| crystal | space group | case | theory | remark | result |
|---|---|---|---|---|---|
| Sr2Pd3AgBi4 | P-4m2 | neutral strontium-site vacancy, supercell size: 30 atoms | HSEsol | - | mean density of states in a window of roughly ±0.4 eV centred on EF 0.409 states/eV per atom |
| Ti2BN | Cmcm | - | HISS | - | mean density of states in a window of roughly ±0.2 eV centred on EF 0.223 states/eV per atom |
| Ti2W3C2N3 | P3m1 | neutral tungsten-site vacancy (site 2 of 3), supercell size: 40 atoms | BLYP | doubtful | net μ_spin per cell 0.014 μB |
| Mn2FeAl3 | P4/mmm | (110) surface, 6.0 Å film | HSE06 | - | mean density of states in a window of roughly ±0.2 eV centred on EF 0.275 states/eV per atom; spin polarization ratio near the Fermi energy -11.08 %; highest spin moment of any atom 3.844 μB |
| IrCoZn | I4mm | - | PBEsol+DMFT | - | largest local d moment surviving at long times in the paramagnet 0.483 μB; maximum equal-time d-shell moment 1.500 μB |
| TaSi6C7 | R3m | germanium-for-carbon substitution (site 7 of 7), 3.57% Ge-doped | PBEsol | - | mean density of states in a window of roughly ±0.4 eV centred on EF 0.175 states/eV per atom |
| (1 1 0) Ba3SrCa2 surface | P4/mmm | t_film = 9.9 Å | r2SCAN | doubtful: the cells may differ in a second way, such as a distortion that only some of them made, so their differences needn't come from the stated change | geometric slab thickness excluding atomic radii 6.793 Å; closest atom–atom distance 3.956 Å |
| (1 1 0) WRu2Ga surface | P4/mmm | t_film = 8.4 Å | PBEsol | - | E_surf 2.48 J m-2 |
| Hf2WAl2Ga | C2/m | - | HISS | - | mean density of states in a window of roughly ±0.4 eV centred on EF 0.403 states/eV per atom; shear modulus (VRH average) 110.8 GPa; E_VRH 270.9 GPa; ΔH_mix relative to Hf2WAl3 (R-3m) and Hf2WGa3 (R-3m) -9.637 meV/atom; VRH Poisson's ratio 0.223; polycrystalline longitudinal sound velocity 5.388 km s⁻¹ |
| ordered Hg0.375Zn0.625S | Pm | neutral sulfur-site vacancy (site 2 of 8), supercell size: 32 atoms | r2SCAN | - | computed maximum gap around the Fermi energy 1.348 eV; computed HOMO-LUMO energy gap ΔEHL 1.348 eV |
| (1 0 0) Sr4Sb2N surface | I4/mmm | t_film = 10.0 Å | r2SCAN+SOC | - | mean density of states in a window of roughly ±0.2 eV centred on EF 0.935 states/eV per atom |
| ZrS3 | - | two-dimensional crystal | rev-vdW-DF2 | - | electron affinity χ 4.86 eV |
| Al3B5N5P3 | Cm | neutral boron self-interstitial, 32-atom cell, chemical potentials of the pure elements | r2SCAN-L | doubtful: it includes the strain energy of another functional's geometry | formation energy E_f 1.22 eV |
| Y2Sc2GaN5 | R-3m | indium-for-scandium substitution, 1 out of 6 | LDA | doubtful: it includes the strain energy of another functional's geometry | substitution energy E_sub 4.61 eV |
| CsLi2Sb | Pmmn | - | LDA | - | computed maximum gap around the Fermi energy 0.676 eV; computed HOMO-LUMO energy gap ΔEHL 0.676 eV |
| Ti3RhCo5Ir3 | P2/m | - | r2SCAN | - | bulk modulus B 264 GPa |